Calculated properties

| Compound | Symmetry | Functional | Debye temperature from elastic constants [K] |
|---|---|---|---|
| ordered AlP0.5As0.5 | P-4m2 | PBE+D4 | 448.3 |
| N2OSiTi | Cc | GGA-PBEsol | 546.7 |
| ordered HgS0.5Te0.5 | P3m1 | LDA | 127.0 |
| AlMoN2 | P-3m1 | revPBE | 848.4 |